- HfSnSeS3, 2D sheet: PET-MAD-S 1.6+D3(BJ) (machine-learned potential) ΔE_mix vs. isostructural 2D HfSnS4 and 2D HfSnSe4 -8.132 meV per atom